DFT results

Q: What does r2SCAN+rVV10 give for the band of the antisymmetric Ga-C stretch of CH3 bonded to Ga (2 modes per cell) at the reacting site after the step Hf-O-H* + GaMe3 → Hf-O-GaMe2* + CH4 (earlier: HfCl4 binds at O-H and loses Cl as HCl, then H2O replaces the grafted group's Cl with OH, releasing HCl (three times)) on α-cristobalite SiO2(101) surface with 4.9 single silanol groups per nm² (cell covering 1.6 square nanometres) (remark: such values missed their lab check in r2SCAN+rVV10; the product may have lower forms; less sure, as it couples to atoms that were held)?
A: The ω_harm (lowest mode of the band) is 605 1/cm and the position of the band's highest-lying mode in the harmonic approximation is 609 1/cm.

Task: estimate the r2SCAN+rVV10 result for the band of the antisymmetric C-H stretch of CH3 bonded to Pt (2 modes per cell) at the reacting site after the step Pt(MeCp)Me3 → Pt(MeCp)Me2* + Me* on Mo(110) (clean) (cell covering 1.1 square nanometres) (remark: such values missed their lab check in r2SCAN+rVV10; other bonds also changed, which the equation doesn't show; the product may have lower forms).
Answer: ω_harm (lowest mode of the band) 3078 1/cm and position of the band's highest-lying mode in the harmonic approximation 3108 1/cm

Q: What does r2SCAN+rVV10 give for the band of the rock of CH3 bonded to C (mixed with the skeletal bend at C bonded to two C and O; the higher in wavenumber of 2 such; 8 modes per cell) at the reacting site after the step Cu(acac)2 → Cu(acac)* + acac* on bare Ru(0001) (1.0 nm² cell) (remark: such values missed their lab check in r2SCAN+rVV10; the product may have lower forms)?
A: The ω_harm (lowest mode of the band) is 969 1/cm and the position of the band's highest-lying mode in the harmonic approximation is 1019 1/cm.